Computed values

formula & space group & system & method & remark & electron effective mass [mₑ] & expt. \\
\hline
Ge$_2$Bi$_3$SbTe$_8$ & Pm, #6 & - & r2SCAN+rVV10 & - & 0.11 & - \\
Sc$_2$BiSbSe$_4$Te$_2$ & Cm, #8 & - & PBE+D3(BJ) & doubtful & 0.67 & - \\
ordered W$_{0.5}$Mo$_{0.5}$Se$_2$ & Pmma, #51 & ultrathin sheet, 1-layer & PBE+D3(BJ) & doubtful & 0.68 & - \\
Sn2GeSiO8 & P2/m & - & GGA-PBE & - & 0.21 & - \\
Na2CdSiO4 & Pmm2 & - & GGA-PBEsol & - & 0.27 & - \\
SnPtS2Se2 & P2/m & sheet, 2 layers & PBE+D3(BJ) & - & 1.25 & - \\
Ag2GeS3 & Cmc21 & - & r²SCAN & - & 0.17 & - \\
ordered In$_{0.25}$Ga$_{0.75}$Te$_{0.5}$Se$_{0.25}$S$_{0.25}$ & Cm, #8 & - & rev-vdW-DF2 & doubtful: the gap is so narrow that the bands may be inverted & 0.19 & - \\
GaScAl$_2$O$_6$ & R3, #146 & - & GGA-PBEsol & - & 0.46 & - \\
LaYTa$_2$O$_8$ & P1, #1 & - & GGA-PBEsol & - & 1.22 & - \\
Bi$_3$SbTe$_6$ & Cm, #8 & ultrathin sheet, 1-layer & r2SCAN+D4 & - & 0.11 & - \\
Sb$_2$Se$_3$ (antimony selenide) & Pnma, #62 & - & PBE+D3(BJ) & doubtful: the k-points may have missed a band edge, or a crossing of bands & 0.50 & electron mass = 2.2 m_e \\
ordered ZrNCl$_{0.5}$Br$_{0.5}$ & R3m, #160 & - & PBE+D3(BJ) & - & 0.85 & - \\
InGaAl4P4As2 & C2 & - & GGA-PBEsol & doubtful & 0.37 & - \\
CdZn3S2Se2 & P3m1 & - & GGA-PBE & - & 0.11 & - \\
Sr2HfZrO6 & I4/m & - & GGA-PBE & - & 0.68 & - \\